DFT results

According to GAM, MgHg<sub>2</sub>Te<sub>3</sub> (P3m1, No. 156) has an elastic constant C<sub>44</sub> of 10.13 GPa, a polycrystalline Poisson's ratio ν (Hill average) of 0.312, a polycrystalline longitudinal elastic wave velocity v<sub>l</sub> of 2.716 km/s, a v<sub>t</sub> (polycrystal) of 1.419 km/s and a Θ<sub>D</sub> (elastic) of 140.3 K.
At the PET-MAD-S 1.6 (machine-learned potential) level, Y<sub>3</sub>ZnAl<sub>2</sub> (P4/mmm, No. 123) shows an elastic constant C<sub>44</sub> of 53.33 GPa, a polycrystalline Poisson's ratio ν (Hill average) of 0.249, a polycrystalline longitudinal elastic wave velocity v<sub>l</sub> of 4.929 km/s, a v<sub>t</sub> (polycrystal) of 2.849 km/s and a Θ<sub>D</sub> (elastic) of 330.1 K.
According to DFT (r2SCAN), MgTiRhIn (F-43m, No. 216) has an elastic constant C<sub>44</sub> of 70.47 GPa, a polycrystalline Poisson's ratio ν (Hill average) of 0.359, a polycrystalline longitudinal elastic wave velocity v<sub>l</sub> of 5.041 km/s, a v<sub>t</sub> (polycrystal) of 2.366 km/s and a Θ<sub>D</sub> (elastic) of 310.7 K.
According to DFT (LDA), K<sub>3</sub>SeO<sub>4</sub>H (P-43m, No. 215) has an elastic constant C<sub>44</sub> of 19.84 GPa, a polycrystalline Poisson's ratio ν (Hill average) of 0.301, a polycrystalline longitudinal elastic wave velocity v<sub>l</sub> of 4.541 km/s, a v<sub>t</sub> (polycrystal) of 2.422 km/s and a Θ<sub>D</sub> (elastic) of 308.0 K.
According to DFT (r2SCAN), chalcopyrite CuGaS<sub>2</sub> (I-42d, No. 122) has an elastic constant C<sub>44</sub> of 54.09 GPa, a highest zone-center phonon frequency of the computed cell of 360.4 cm-1, a polycrystalline Poisson's ratio ν (Hill average) of 0.306, a polycrystalline longitudinal elastic wave velocity v<sub>l</sub> of 5.589 km/s, a v<sub>t</sub> (polycrystal) of 2.957 km/s and a Θ<sub>D</sub> (elastic) of 371.5 K. Experimentally, CuGaS2 (I-42d) has a Debye temperature of 356 K (single crystal).
At the DFT-PBEsol level, Zr<sub>3</sub>CuAl<sub>3</sub>Sn<sub>2</sub> (P-62m, No. 189) shows an elastic constant C<sub>44</sub> of 85.54 GPa, a polycrystalline Poisson's ratio ν (Hill average) of 0.272, a polycrystalline longitudinal elastic wave velocity v<sub>l</sub> of 5.474 km/s, a v<sub>t</sub> (polycrystal) of 3.064 km/s and a Θ<sub>D</sub> (elastic) of 382.9 K.
According to DFT (r2SCAN), AuHg<sub>2</sub>InTe<sub>4</sub> (I-42m, No. 121) has an elastic constant C<sub>44</sub> of 21.77 GPa, a polycrystalline Poisson's ratio ν (Hill average) of 0.347, a polycrystalline longitudinal elastic wave velocity v<sub>l</sub> of 2.951 km/s, a v<sub>t</sub> (polycrystal) of 1.429 km/s and a Θ<sub>D</sub> (elastic) of 147.0 K.
At the DFT-PBEsol level, Pb<sub>3</sub>ZnSTe<sub>3</sub> (R3m, No. 160) shows an elastic constant C<sub>44</sub> of 19.13 GPa, a polycrystalline Poisson's ratio ν (Hill average) of 0.384, a polycrystalline longitudinal elastic wave velocity v<sub>l</sub> of 2.946 km/s, a v<sub>t</sub> (polycrystal) of 1.280 km/s and a Θ<sub>D</sub> (elastic) of 140.9 K.
According to SevenNet-l3i5 (machine-learned potential), MgCdZn2S4 (R3m) has an elastic constant C<sub>44</sub> of 18.00 GPa, a polycrystalline Poisson's ratio ν (Hill average) of 0.345, a polycrystalline longitudinal elastic wave velocity v<sub>l</sub> of 4.939 km/s, a v<sub>t</sub> (polycrystal) of 2.401 km/s and a Θ<sub>D</sub> (elastic) of 285.0 K.
At the PET-MAD-S 1.6 (machine-learned potential) level, Ga7P6As (R3m) shows an elastic constant C<sub>44</sub> of 42.15 GPa, a polycrystalline Poisson's ratio ν (Hill average) of 0.240, a Vickers hardness (empirical model) of 7.200 GPa, a polycrystalline longitudinal elastic wave velocity v<sub>l</sub> of 5.679 km/s, a v<sub>t</sub> (polycrystal) of 3.323 km/s and a Θ<sub>D</sub> (elastic) of 400.4 K.
At the PET-MAD-S 1.6+D3(BJ) (machine-learned potential) level, Ag<sub>2</sub>CdSiTe<sub>4</sub> (I-42m, No. 121) shows an elastic constant C<sub>44</sub> of 21.16 GPa, a polycrystalline Poisson's ratio ν (Hill average) of 0.365, a polycrystalline longitudinal elastic wave velocity v<sub>l</sub> of 3.372 km/s, a v<sub>t</sub> (polycrystal) of 1.555 km/s and a Θ<sub>D</sub> (elastic) of 166.0 K.
According to PET-OMat-S (machine-learned potential), MoNb<sub>2</sub>Ru<sub>3</sub> (P4/mmm, No. 123) has an elastic constant C<sub>44</sub> of 51.02 GPa, a polycrystalline Poisson's ratio ν (Hill average) of 0.390, a polycrystalline longitudinal elastic wave velocity v<sub>l</sub> of 5.461 km/s, a v<sub>t</sub> (polycrystal) of 2.316 km/s and a Θ<sub>D</sub> (elastic) of 311.4 K.
According to DFT-PBEsol, Y<sub>3</sub>Ru<sub>2</sub>Au (P4/mmm, No. 123) has an elastic constant C<sub>44</sub> of 40.62 GPa, a polycrystalline Poisson's ratio ν (Hill average) of 0.327, a polycrystalline longitudinal elastic wave velocity v<sub>l</sub> of 4.326 km/s, a v<sub>t</sub> (polycrystal) of 2.193 km/s and a Θ<sub>D</sub> (elastic) of 269.5 K.
According to DFT-PBEsol, LiZnSn (F-43m, No. 216) has an elastic constant C<sub>44</sub> of 12.77 GPa, a Drude plasma energy ħω_p averaged over directions of 8.338 eV, a ⟨ρλ⟩ (orientational average) of 8.338 10⁻¹⁶ Ω m², a polycrystalline Poisson's ratio ν (Hill average) of 0.386, a polycrystalline longitudinal elastic wave velocity v<sub>l</sub> of 3.195 km/s and a v<sub>t</sub> (polycrystal) of 1.377 km/s.
According to MACE-MPA-0 (machine-learned potential), Au<sub>5</sub>Pb (R32, No. 155) has an elastic constant C<sub>44</sub> of 18.06 GPa, a polycrystalline Poisson's ratio ν (Hill average) of 0.450, a polycrystalline longitudinal elastic wave velocity v<sub>l</sub> of 2.450 km/s, a v<sub>t</sub> (polycrystal) of 0.739 km/s and a Θ<sub>D</sub> (elastic) of 92.60 K.
At the MACE-MPA-0 (machine-learned potential) level, TaVRu<sub>2</sub> (P4/mmm, No. 123) shows an elastic constant C<sub>44</sub> of 68.58 GPa, a polycrystalline Poisson's ratio ν (Hill average) of 0.352, a polycrystalline longitudinal elastic wave velocity v<sub>l</sub> of 5.158 km/s, a v<sub>t</sub> (polycrystal) of 2.467 km/s and a Θ<sub>D</sub> (elastic) of 335.6 K.